Calculated properties

crystal & space group & case & method & electronic density of states near the Fermi level (within about 0.4 eV) [states/eV per atom] \\
\hline
CIn2OY6 & Fm-3m & N replacing O (NO), 1 in every 4 substituted & DFT (LDA) & 0.383 \\